{"compound": "am-InGaZnO4", "system": "O atom (bonded to 1 In and 2 Ga; 2.72 Å from the defect) at an O vacancy holding two H (charge +2; as one H on metal and a hydroxyl; the missing O was bonded to 2 In, 1 Ga and 1 Zn; nearest metals Ga at 2.0 Å, In at 2.2 Å, Zn at 2.5 Å, In at 2.5 Å and Zn at 3.2 Å)", "method": "HSE06 on r2SCAN geometries", "remark": "such values missed their lab check; a learned potential made the glass", "quadrupole coupling C_Q of ¹⁷O [MHz]": 5.55}